Computed values

We ran r2SCAN+rVV10//rev-vdW-DF2 on the splitting of adsorbed Rh(chd) into adsorbed Rh plus adsorbed chd on rhodium (100) (chd: 1,3-cyclohexadiene) (remark: the same calculation in rev-vdW-DF2 missed its lab check; the barrier may be far too high, as the path may not begin at the reactant's lowest pose; DFT didn't follow the whole path) and found that its activation energy (E_a) relative to the adsorbed reactant state is 1.77 eV.

When the reaction N2H4* → NH2NH* + H* on Ir(111) precovered with 2.5 Me-amd per nm² (1.61 nm² cell, Me-amd: N,N'-dimethylacetamidinate) is calculated with rev-vdW-DF2 (remark: this method missed its lab check on clean surfaces' barriers), the activation energy (E_a) relative to the adsorbed reactant state is 0.71 eV and the transition-state energy relative to the separately adsorbed products is 0.91 eV.

We ran optB88-vdW//rev-vdW-DF2 on BH₃* dissociation to BH₂* + H* on N(CH₃)₂/Mo(321) with 3.6 N(CH₃)₂ species/nm² (1.11 nm² surface supercell) (remark: the same calculation in rev-vdW-DF2 missed its lab check on clean surfaces' barriers) and found that its activation energy (E_a) relative to the adsorbed reactant state is 0.02 eV and its ΔE_a,app (covered − clean), with gas-phase reference states is 0.20 eV.

We ran rev-vdW-DF2 on the reaction Ru(cymene)(chd)* → Ru(chd)* + cymene* on Ru(0001) precovered with 5.0 H per nm² (1.59 nm² cell, chd: 1,3-cyclohexadiene, cymene: p-cymene) (remark: this method missed its lab check on clean surfaces' barriers; the search may have missed a lower arrangement of the layer; DFT didn't follow the whole path) and found that its activation energy (E_a) relative to the adsorbed reactant state is 1.05 eV.

When the reaction Co(iPr-dad)2* → Co(iPr-dad)* + iPr-dad* on Co/Si-terminated CoSi2(110) (iPr-dad: 1,4-diisopropyl-1,4-diazabutadiene) is calculated with rev-vdW-DF2 (remark: this method missed its lab check), the activation energy (E_a) relative to the adsorbed reactant state is 0.63 eV and the E_TS − E(gas-phase reactant) is -1.01 eV.

When the surface reaction RhCl₃(ads) → RhCl₂(ads) + Cl(ads) on Al/Rh-terminated RhAl(110) initially covered with CH₃CH(CH₂)CH₃ at 3.0 per nm² (1.01 nm² surface supercell) is calculated with rev-vdW-DF2 (remark: this method missed its lab check on clean surfaces' barriers; the layer rearranges into a higher form than its reference, and a lower one may exist; an adsorbed state may be short-lived; it may split as it lands), the activation energy (E_a) relative to the adsorbed reactant state is 0.19 eV.

We ran rev-vdW-DF2 on the decomposition step of surface-bound cyclic CCH₂CHCHCH to cyclic CCHCHCHCH plus adsorbed H on Hf/N-terminated HfN(100) (remark: this method missed its lab check) and found that its activation energy (E_a) relative to the adsorbed reactant state is 0.73 eV.

When the reaction Al(CH3)(Cp)* → Al(Cp)* + CH3* on Al-terminated NiAl(100) is calculated with r2SCAN+rVV10//rev-vdW-DF2 (remark: the same calculation in rev-vdW-DF2 missed its lab check; an adsorbate's ring lies on the surface, and has nearly left its metal; the saddle is mainly another motion than the bond's breaking), the activation energy (E_a) relative to the adsorbed reactant state is 0.43 eV.

When the reaction Ru(EtCp)2* → Ru(EtCp)* + (EtCp)* on Al-terminated RuAl(100) precovered with 13.6 H per nm² (1.61 nm² surface supercell) is calculated with rev-vdW-DF2 (remark: this method missed its lab check on clean surfaces' barriers; DFT didn't follow the whole path), the activation energy (E_a) relative to the adsorbed reactant state is 1.39 eV.

When the reaction SiBr2* → SiBr* + Br* on Mo/Si-terminated tetragonal MoSi2(110) is calculated with optB88-vdW//rev-vdW-DF2 (remark: the same calculation in rev-vdW-DF2 missed its lab check), the activation energy (E_a) relative to the adsorbed reactant state is 0.41 eV and the E_TS − E(gas-phase reactant) is -2.59 eV.

We ran optB88-vdW//rev-vdW-DF2 on the reaction SiFN(CH₃)₂* → N(CH₃)₂* + SiF* on Si/Ti-terminated C54-TiSi₂(131) (axes a < b < c) (remark: the same calculation in rev-vdW-DF2 missed its lab check) and found that its activation energy (E_a) relative to the adsorbed reactant state is 0.38 eV.

We ran RPBE//rev-vdW-DF2 on SiH₂I₂* → SiH₂I* + I* on Co/Si-terminated CoSi(100) with 1.9 (Cp) per nm² already adsorbed (1.56 nm² surface supercell) (remark: it may split as it lands; the barrier may be too high, as the path starts above the reactants' lowest state) and found that its activation energy (E_a) relative to the adsorbed reactant state is 0.57 eV.

When the elementary step AlCl₂I* + * → AlCl₂* + I* on Ni₂Al₃(101̄1) with Al termination is calculated with r2SCAN+rVV10//rev-vdW-DF2 (remark: the same calculation in rev-vdW-DF2 missed its lab check), the activation energy (E_a) relative to the adsorbed reactant state is 0.34 eV and the E_TS − E(gas-phase reactant) is -2.47 eV.

We ran rev-vdW-DF2 on the reaction CN* → C* + N* on Pt(111) (remark: this method missed its lab check; the saddle has no imaginary mode on a rigid slab; a much lower path may exist) and found that its activation energy (E_a) relative to the adsorbed reactant state is 1.56 eV.

When the elementary step CH₃NCH* → CH₃N* + CH* on Ti₅Si₃(0001) with mixed Si/Ti termination is calculated with rev-vdW-DF2 (remark: this method missed its lab check; the program warned about an electronic state), the activation energy (E_a) relative to the adsorbed reactant state is 1.11 eV.

We ran optB88-vdW//rev-vdW-DF2 on Si₂H₆* → 2 SiH₃* over Br-covered, Si-terminated NbSi₂(101̄2) at an Br density of 6.5 nm⁻² (1.53 nm² surface supercell) (remark: the same calculation in rev-vdW-DF2 missed its lab check on clean surfaces' barriers; the surface itself rearranges; an adsorbed state may be short-lived; the layer rearranges into a higher form than its reference, and a lower one may exist; only an estimate, as no saddle converged) and found that its activation energy (E_a) relative to the adsorbed reactant state is 1.82 eV.

We ran rev-vdW-DF2 on the elementary step SiIOCH₃* → CH₃O* + SiI* over silicon-terminated ZrSi₂(021) indexed with c < a < b (remark: this method missed its lab check) and found that its activation energy (E_a) relative to the adsorbed reactant state is 0.54 eV.

When the reaction Mo((CH3)3CNH)((CH3)3CN)N* → Mo((CH3)3CN)2N* + H* on Mo/N-terminated β-Mo2N(001) is calculated with rev-vdW-DF2 (remark: this method missed its lab check; the program warned about an electronic state; the barrier may be far too high, as the path may not begin at the reactant's lowest pose), the activation energy (E_a) relative to the adsorbed reactant state is 1.21 eV.

We ran rev-vdW-DF2 on the elementary step SiH₃Cl* → SiH₃* + Cl* on the Ni/Si-terminated NiSi(111) surface precovered by 1.9 Me-amd nm⁻² (1.54 nm² cell, Me-amd: N,N'-dimethylacetamidinate) (remark: this method missed its lab check on clean surfaces' barriers; an adsorbed state may be short-lived; the saddle has no imaginary mode on a rigid slab; the layer rearranges into a higher form than its reference, and a lower one may exist; the search may have missed a lower arrangement of the layer; a lower path, on which other bonds change too, may exist; the barrier may be too low, as DFT didn't follow the whole path; getting through the layer probably has a higher barrier) and found that its activation energy (E_a) relative to the adsorbed reactant state is 0.51 eV.

When the reaction Pt(CH₂CHCH₂)₂* → Pt(CH₂CHCH₂)(CH₂CHCH)* + H* on Si-terminated PtSi(011) (axes b < a < c) precovered with 5.7 Cl per nm² (1.58 nm² surface supercell) is calculated with rev-vdW-DF2 (remark: this method missed its lab check on clean surfaces' barriers; the layer rearranges into a higher form than its reference, and a lower one may exist; the barrier may be too low, as DFT didn't follow the whole path), the activation energy (E_a) relative to the adsorbed reactant state is 0.95 eV, the E_TS − E(gas-phase reactant) is 0.29 eV and the ΔE_a,app (covered − clean), with gas-phase reference states is 3.20 eV.

We ran r2SCAN+rVV10//rev-vdW-DF2 on the reaction Cu(iPr-amd)* → Cu* + iPr-amd* on Al/Cu-terminated θ-CuAl2(101) (iPr-amd: N,N'-diisopropylacetamidinate) (remark: the same calculation in rev-vdW-DF2 missed its lab check; the saddle has no imaginary mode on a rigid slab) and found that its activation energy (E_a) relative to the adsorbed reactant state is 0.61 eV and its E_TS − E(gas-phase reactant) is -4.52 eV.

We ran rev-vdW-DF2 on the reaction Al(N(CH3)2)(C2H5)2* → Al(N(CH3)2)(C2H5)* + C2H5* on Al-terminated D023-ZrAl3(110) (remark: this method missed its lab check) and found that its activation energy (E_a) relative to the adsorbed reactant state is 0.19 eV and its E_TS − E(gas-phase reactant) is -1.95 eV.

We ran optB88-vdW//rev-vdW-DF2 on cleavage of MoF₆* into MoF₅* + F* on a Mo₃Si(110) slab terminated by Si and pre-covered by 5.9 CH₃ per nm² (1.35 nm² surface supercell) (remark: the same calculation in rev-vdW-DF2 missed its lab check on clean surfaces' barriers; the layer rearranges into a higher form than its reference, and a lower one may exist; DFT didn't follow the whole path) and found that its activation energy (E_a) relative to the adsorbed reactant state is 0.60 eV and its ΔE_a,app (covered − clean), with gas-phase reference states is 0.29 eV.

We ran RPBE//rev-vdW-DF2 on the reaction Al(dmap)Cl* → Al(dmap)* + Cl* on Al/Cu-terminated η2-CuAl(001) (axes b < c < a) (dmap: 1-dimethylamino-2-propoxide) (remark: the saddle has no imaginary mode on a rigid slab) and found that its activation energy (E_a) relative to the adsorbed reactant state is 0.47 eV.

When the reaction Al(EtCp)I2* → Al(EtCp)I* + I* on Al/Ir-terminated IrAl(110) is calculated with r2SCAN+rVV10//rev-vdW-DF2 (remark: the same calculation in rev-vdW-DF2 missed its lab check; an adsorbate's ring lies on the surface, and has nearly left its metal; DFT didn't follow the whole path), the activation energy (E_a) relative to the adsorbed reactant state is 0.01 eV.

When Ni(CH₂CHCH₂)₂(ads) → Ni(CH₂CHCH₂)(CH₂CHCH)(ads) + H(ads) on Si-terminated NiSi₂(111) at an H precoverage of 7.8 nm⁻² (1.15 nm² surface supercell) is calculated with optB88-vdW//rev-vdW-DF2 (remark: the same calculation in rev-vdW-DF2 missed its lab check on clean surfaces' barriers; the layer rearranges into a higher form than its reference, and a lower one may exist; the barrier may be too high, as the path starts above the reactants' lowest state), the activation energy (E_a) relative to the adsorbed reactant state is 1.91 eV.

When the reaction NiCp(NO)* → Ni(Cp)* + NO* on Ni-terminated δ-Ni2Si(100) (axes b < a < c) precovered with 5.7 CH3 per nm² (1.05 nm² surface supercell) is calculated with RPBE//rev-vdW-DF2 (remark: the layer rearranges into a higher form than its reference, and a lower one may exist; DFT didn't follow the whole path; the reactant is unbound in this method, so this means little), the activation energy (E_a) relative to the adsorbed reactant state is 0.52 eV.